First-principles data

[HSE06 on r²SCAN+rVV10 geometries] Y-doped rutile TiO2 with 1 Y replacing Ti and 1 interstitial Li per 16 formula units, minimum-energy configuration among those examined, symmetry P1, at zero applied stress (remark: not checked against measurements; the rutile cell can't hold a distortion that may lower it): theoretical bandgap = 3.56 eV
[HSE06 on r²SCAN+rVV10 geometries] polar orthorhombic ZrO2 (space group Pca2₁), biaxial strain -3% in the (011) film plane, domain-wall-free polarization switching through the t-phase: theoretical bandgap (at the transition state) = 5.64 eV